Task: estimate the r2SCAN result for Sc2NiPt2Zn (space group Ibam).
Answer: 3d orbital population per Zn atom (occupied states) 10 and barycentre of the filled part of the Zn 3d band referenced to the Fermi energy -7.71 eV

Task: estimate the r2SCAN+rVV10 result for C15H10ClN3O5 (space group P-1).
Answer: 2p orbital population per N atom (occupied states) 2.8, centre of gravity of the occupied N 2p states with respect to the top of the valence band -6.30 eV, 3p orbital population per Cl atom (occupied states) 5.0 and centre of gravity of the occupied Cl 3p states with respect to the top of the valence band -4.11 eV

Task: estimate the r2SCAN result for FeRh4Zn2Ga (space group P4/mmm).
Answer: 4s orbital population per Ga atom (occupied states) 1.2, barycentre of the filled part of the Ga 4s band referenced to the Fermi energy -7.31 eV, 4p orbital population per Ga atom (occupied states) 2.4 and barycentre of the filled part of the Ga 4p band referenced to the Fermi energy -3.95 eV

Q: What does r2SCAN give for Y3GaO (space group Pm-3m)?
A: The 4d orbital population per Y atom (occupied states) is 2.0, the barycentre of the filled part of the Y 4d band referenced to the Fermi energy is -2.38 eV, the 4s orbital population per Ga atom (occupied states) is 1.2, the barycentre of the filled part of the Ga 4s band referenced to the Fermi energy is -6.64 eV, the 4p orbital population per Ga atom (occupied states) is 2.5 and the barycentre of the filled part of the Ga 4p band referenced to the Fermi energy is -2.18 eV.

Task: estimate the r2SCAN result for Y5Zn2Al (space group I4/mcm).
Answer: 4d orbital population per Y atom (occupied states) 2.2, barycentre of the filled part of the Y 4d band referenced to the Fermi energy -1.26 eV, 3d orbital population per Zn atom (occupied states) 9.9, barycentre of the filled part of the Zn 3d band referenced to the Fermi energy -7.09 eV, 3p orbital population per Al atom (occupied states) 2.7 and barycentre of the filled part of the Al 3p band referenced to the Fermi energy -1.37 eV

Task: estimate the r2SCAN+rVV10 result for GaSbS3 (space group Pnma).
Answer: 3p orbital population per S atom (occupied states) 4.6 and centre of gravity of the occupied S 3p states with respect to the top of the valence band -2.54 eV

Q: What does r2SCAN give for Sr2InZrS5 (space group Cmc21)?
A: The 5s orbital population per In atom (occupied states) is 0.9, the centre of gravity of the occupied In 5s states with respect to the top of the valence band is -8.63 eV, the 5p orbital population per In atom (occupied states) is 1.6, the 4d orbital population per Zr atom (occupied states) is 2.8, the 3p orbital population per S atom (occupied states) is 5.0 and the centre of gravity of the occupied S 3p states with respect to the top of the valence band is -4.24 eV.

Task: estimate the r2SCAN result for Ca2Pd2Cu (space group Immm).
Answer: 4d orbital population per Pd atom (occupied states) 9.6, barycentre of the filled part of the Pd 4d band referenced to the Fermi energy -3.01 eV, 3d orbital population per Cu atom (occupied states) 9.8 and barycentre of the filled part of the Cu 3d band referenced to the Fermi energy -2.55 eV